| formula | system | theory | remark | out-of-plane potential step at hole sheet concentration ps = 3×10¹³ cm⁻² [mV] | out-of-plane potential step at hole sheet concentration ps = 1×10¹³ cm⁻² [mV] | out-of-plane potential step at hole sheet concentration ps = 0.3×10¹³ cm⁻² [mV] | built-in potential step without free carriers [mV] | electrostatic potential step Δφ at a 2D electron density of 0.3×10¹³ cm⁻² [mV] | electrostatic potential step Δφ at a 2D electron density of 1×10¹³ cm⁻² [mV] |
|---|---|---|---|---|---|---|---|---|---|
| AbA-BcB-CaC-AbA stacked 4-layer MoSe2 | site letters run upward, anions uppercase, doped between two symmetric gate electrodes, Fermi statistics at 300 K, nuclei fixed, step = V_above − V_below with each vacuum potential extrapolated to mid-height between the outermost atoms | rev-vdW-DF2 | the same calculation in r2SCAN+rVV10 missed its lab check | -57.7 | -110.8 | -146.3 | -164.9 | -145.7 | -108.0 |